With r²SCAN+rVV10, we obtain for antifluorite rubidium telluride a 1D u_rms(Rb) at 0 K of 0.059 Å and a 1D u_rms(Te) at 0 K of 0.049 Å.
With r²SCAN+rVV10, we obtain for CsDyZnTe3 (No. 63) a 1D u_rms(Cs) at 0 K of 0.051 Å, a 1D u_rms(Dy) at 0 K of 0.038 Å, a 1D u_rms(Zn) at 0 K of 0.052 Å and a 1D u_rms(Te) at 0 K of 0.041 Å.
Calculations on BaLa2S4 (No. 122) with r²SCAN+rVV10 yield a 1D u_rms(Ba) at 0 K of 0.036 Å, a 1D u_rms(La) at 0 K of 0.037 Å and a 1D u_rms(S) at 0 K of 0.053 Å.
Calculations on Cu2ScCrO4 (No. 164) with r²SCAN+U yield a 1D u_rms(Cu) at 0 K of 0.050 Å, a 1D u_rms(Sc) at 0 K of 0.042 Å, a 1D u_rms(Cr) at 0 K of 0.036 Å and a 1D u_rms(O) at 0 K of 0.051 Å.
With DFT-r2SCAN, we obtain for magnesium metasilicate orthopyroxene a 1D u_rms(Mg) at 0 K of 0.050 Å, a 1D u_rms(Si) at 0 K of 0.040 Å and a 1D u_rms(O) at 0 K of 0.053 Å.
With DFT-r2SCAN, we obtain for V3Zn2N (No. 213) a 1D u_rms(V) at 0 K of 0.037 Å, a 1D u_rms(Zn) at 0 K of 0.038 Å and a 1D u_rms(N) at 0 K of 0.050 Å.
Calculations on CuMgCoF6 (No. 15) with r²SCAN+U yield a 1D u_rms(Cu) at 0 K of 0.041 Å, a 1D u_rms(Mg) at 0 K of 0.052 Å, a 1D u_rms(Co) at 0 K of 0.043 Å and a 1D u_rms(F) at 0 K of 0.061 Å.
With r²SCAN+U, we obtain for TmCrTeO6 (P-31c) a 1D u_rms(Tm) at 0 K of 0.030 Å, a 1D u_rms(Cr) at 0 K of 0.035 Å, a 1D u_rms(Te) at 0 K of 0.027 Å and a 1D u_rms(O) at 0 K of 0.052 Å.
With DFT-r2SCAN, we obtain for Ag2CdO4 (No. 141) a 1D u_rms(Ag) at 0 K of 0.037 Å, a 1D u_rms(Cd) at 0 K of 0.043 Å and a 1D u_rms(O) at 0 K of 0.059 Å.
Calculations on ordered Hg0.25Zn0.75S (No. 31) with DFT-r2SCAN yield a 1D u_rms(Hg) at 0 K of 0.043 Å, a 1D u_rms(Zn) at 0 K of 0.048 Å and a 1D u_rms(S) at 0 K of 0.050 Å.
With r²SCAN+rVV10, we obtain for Ca4Bi2O (I4/mmm) a 1D u_rms(Ca) at 0 K of 0.054 Å, a 1D u_rms(Bi) at 0 K of 0.035 Å and a 1D u_rms(O) at 0 K of 0.074 Å.
With DFT-r2SCAN, we obtain for strontium thiogallate (No. 66) a 1D u_rms(Sr) at 0 K of 0.047 Å, a 1D u_rms(Ga) at 0 K of 0.044 Å and a 1D u_rms(S) at 0 K of 0.053 Å.
With DFT-r2SCAN, we obtain for 6H-BaRuO3 (P63/mmc) a 1D u_rms(Ba) at 0 K of 0.036 Å, a 1D u_rms(Ru) at 0 K of 0.030 Å and a 1D u_rms(O) at 0 K of 0.062 Å.
Calculations on Mg2Pd3O8 (No. 12) with DFT-r2SCAN yield a 1D u_rms(Mg) at 0 K of 0.051 Å, a 1D u_rms(Pd) at 0 K of 0.029 Å and a 1D u_rms(O) at 0 K of 0.052 Å.
With DFT-r2SCAN, we obtain for KTe3O6F (No. 148) a 1D u_rms(K) at 0 K of 0.066 Å, a 1D u_rms(Te) at 0 K of 0.037 Å, a 1D u_rms(O) at 0 K of 0.064 Å and a 1D u_rms(F) at 0 K of 0.077 Å.
With DFT-r2SCAN, we obtain for MgCdS2 (P3m1) a 1D u_rms(Mg) at 0 K of 0.060 Å, a 1D u_rms(Cd) at 0 K of 0.046 Å and a 1D u_rms(S) at 0 K of 0.054 Å.